Simulation summary

Within PET-OMat-S (machine-learned potential), AcLaTl2Te3Se (C2/m) (+0.5% (001) biaxial strain) is found to have a ΔE vs. the undeformed cell of 0.295 meV/atom and a mean biaxial stress (tension positive) of 0.233 GPa. CuGePSe (R3m) (+1.5% biaxial strain in the (10-10) plane) was studied in SevenNet-l3i5 (machine-learned potential), where its ΔE vs. the undeformed cell equals 2.769 meV/atom and its mean biaxial stress (tension positive) equals 1.405 GPa. Pb6S2SeTe3 (Pmmm) (+0.75% biaxial strain in the (001) plane) was studied in r2SCAN, where its ΔE vs. the undeformed cell equals 0.999 meV/atom and its mean biaxial stress (tension positive) equals 0.671 GPa. Ti3Fe4Ga (P4/mmm) (+4.5% biaxial (001) strain at constant perpendicular cell length) was studied in PBEsol, where its ΔE vs. the undeformed cell equals 67.23 meV/atom and its mean biaxial stress (tension positive) equals 18.24 GPa. Within PET-MAD-S 1.6 (machine-learned potential), hexagonal CrSi2 (-0.75% (0001) biaxial strain) is found to have a ΔE vs. the undeformed cell of 1.578 meV/atom and a mean biaxial stress (tension positive) of -2.926 GPa. Within r2SCAN, CdGa3 (Cmmm) (+2% strain applied along the [010] axis) (remark: doubtful) is found to have a ΔE vs. the undeformed cell of 0.981 meV/atom. NiAs-type BaO (P63/mmc) (-0.8% biaxial strain in the (11-20) plane) was studied in CHGNet 0.3.0+D3(BJ) (machine-learned potential), where its ΔE vs. the undeformed cell equals 0.829 meV/atom and its mean biaxial stress (tension positive) equals -0.794 GPa. Ti2Ni3 (Cmcm) (+3% uniaxial deformation along [100], cell otherwise fixed) was studied in MACE-MPA-0 (machine-learned potential), where its ΔE vs. the undeformed cell equals 6.706 meV/atom and its uniaxial stress (tension positive) equals 5.347 GPa.